DFT results

The etch step (*O)3SiF + HCl(g) + H2O(g) → (*O)2SiClF + *OH + H2O(g) (HCl breaking the Si-O back bond, with H2O as the proton's relay) on OH-functionalized amorphous SiO$_{2}$ at 4.1 OH/nm² (at the Si atom initially bonded to one F (1.58 Å) and three O (1.60, 1.61, 1.63 Å), 1.63 Å bond cleaved, 1.45 nm² surface cell) was studied in HSE06-D3(BJ)//r2SCAN+rVV10 (remark: r2SCAN+rVV10 missed its lab check on barriers; a lower path may exist; one patch of a glass that a learned potential made; one site of one small amorphous model; the reference surface relaxed to a lower form; the surface is metastable, as it has a lower form), where its activation energy from the adsorbed state equals 1.11 eV, its ΔE‡ measured from the separated reactants equals 0.16 eV, its activation energy of the reverse reaction starting from the adsorbed products equals 1.66 eV and its effective barrier (largest energy rise from an earlier to a later state along the pathway, including desorption) equals 1.11 eV.